Computed values

formula & symmetry & system & theory & remark & result & measured \\
\hline
rhombohedral PbAl & R$\bar{3}$m & - & DFT (PBEsol) & doubtful: the k-mesh, or the interpolation on it, may be too coarse & electronic DOS in a window of about ±0.2 eV centered on the Fermi energy 0.460 states/eV per atom; mean Fermi speed 12.80 10⁵ m/s & - \\
tetragonal K$_{2}$SiBrI$_{5}$ & I4mm & - & r2SCAN meta-GGA & - & volume per atom 38.7 Å3/atom & - \\
cubic Mn$_{3}$AlC & Pm$\bar{3}$m & uniaxial strain ∥ [110]: -0.8% & DFT (PBE) & - & net magnetic moment μ 0.78 μ_B/atom & unstrained Mn3AlC (Pm-3m): saturation moment per atom 0.756 μB \\
L12 TiNi$_{3}$ & - & - & DFT (PBEsol) & - & single-crystal elastic constant C44 131.8 GPa; Poisson's ratio ν$_{H}$ in the Hill approximation 0.285; v$_{L}$ (polycrystal) 6.567 km/s; transverse sound velocity v$_{t}$ of the polycrystalline aggregate 3.599 km/s; elastic Debye temperature θ$_{D}$ 533.2 K & - \\